Computed values

With r2SCAN, we obtain for half-Heusler ZrPtSn a ⟨V_Bader⟩(Zr) of 14.8 Å³, a ⟨V_Bader⟩(Pt) of 27.0 Å³ and a ⟨V_Bader⟩(Sn) of 23.1 Å³.

Calculations on Zr4Rh3Pt (Pm) with r2SCAN yield a bulk elastic modulus of 163 GPa.